Simulation summary

## H-decorated V_O near the interface between amorphous Al2O3 and the (-201) face of β-Ga2O3, 3.3 Å into the β-Ga2O3 from interface 1
DFT-r2SCAN results
remark: one site in one model; not checked against measurements
passivation reaction energy (negative if exothermic) exchanging atoms with H2 molecules (Fermi level at mid-gap of β-Ga2O3): -0.52 eV